First-principles data

Calculations on CdGaInO4 (R3m) with PBEsol yield an average volume per atom of 12.8 Å^3/atom.
With HSE06, we obtain for K2SnAs2 (Ibam) a computed minimum direct energy gap of 1.796 eV.